atomic hydrogen on the (110) surface of molybdenum precovered with 2.3 ethylcyclopentadienyl groups per square nanometer, periodic surface cell of 1.75 square nanometres by rev-vdW-DF2 → minimum bond length from adsorbed-species hydrogen to surface molybdenum 1.91 Å